crystal  system  functional  remark  nuclear quadrupole coupling constant C_Q of ¹⁷O [MHz]  asymmetry parameter η of the electric field gradient tensor
amorphous InGaZnO4 generated with a cooling rate of 270 K/ps  O atom (bonded to 2 In and 2 Ga at 1.87 to 2.28 Å), defect-free, quenched sample 7  DFT-r2SCAN  such values missed their lab check; a learned potential made the glass  3.15  0.79